According to RPBE, the Ti6GaGe(0001) surface (P-6m2) (slab: large) has a RPBE ΔE_ads(*F) of -2.668 eV.